Computed values

Task: estimate the DFT (r2SCAN) result for the (111) surface of CuBe in Pm-3m (15.4 Å slab, with a stepped cut in a cell of 3.78 × 6.54 Å, for the outermost Cu atom).
Answer: Bader charge -0.95 e and shortest Cu-Be distance 2.166 Å

Q: What does r2SCAN+rVV10 give for the (001) surface of P in Cmce (black-phosphorus-type structure, axes a < c < b, 17.9 Å slab, with a stepped cut in a cell of 3.30 × 10.68 Å, for the P atom 1.28 Å below the outermost atom)?
A: The Bader charge is 0.01 e and the shortest P-P distance is 2.223 Å.

Task: estimate the DFT (r2SCAN) result for the (100) facet of cubic KTaO<sub>3</sub> in #221 (cubic perovskite, 16.0-Å slab with a stepped surface, in-plane cell 5.64 × 5.64 Å, Ta atom 1.89 Å deeper than the outermost atom) (remark: may depend on the slab's thickness).
Answer: Bader charge 2.91 e and shortest Ta-O distance 1.785 Å

Task: estimate the DFT (r2SCAN) result for the (111) facet of cubic ZrN in #225 (15.9 Å thick slab, stepped cut, 6.49 × 6.49 Å surface cell, γ = 60°, topmost N atom on one of the two faces) (remark: r2SCAN probably overstates the clean faces' magnetism).
Answer: Bader charge -1.64 e, shortest N-Zr distance 2.075 Å and atomic magnetic moment 0.00 μB